Simulation summary

[r2SCAN] LaAgCdSb₂ in P3m1, shear strain of +1.5% between the [112̄0] and [11̄00] directions: energy relative to the unstrained cell = 0.638 meV/atom, shear stress = 0.474 GPa
[LDA] CaAgZnSi₂ in I4̄m2, (001) in-plane biaxial strain of -1.5%: lowest optical phonon at the zone centre (negative if imaginary) = 91.63 cm⁻¹
[MACE-MPA-0 (machine-learned potential)] Pt₃Au₂Cu in P3̄m1: volume = 15.8 Å³/atom
[MACE-MPA-0 (machine-learned potential)] Ti₂VZn in P4/mmm: shear modulus (Hill average) = 45.99 GPa, Young's modulus (Hill average) = 119.5 GPa, elastic constant C11 = 140.2 GPa, elastic constant C12 = 80.84 GPa, elastic constant C13 = 73.73 GPa, elastic constant C33 = 158.8 GPa